DFT results

formula & system & functional & B-O distance (bond that the reaction forms) [Å] & B-O Mayer bond order (bond that the reaction forms) \\
\hline
intermediate of the gas-phase ligand exchange Al(CH3CH(CH3)O)(CH3)2 + BH3 → AlH(CH3)2 + BH2OCH(CH3)2 & in the singlet state, with the new bonds and those yet to be cleaved & ωB97X-D3(BJ) & 1.55 & 0.65 \\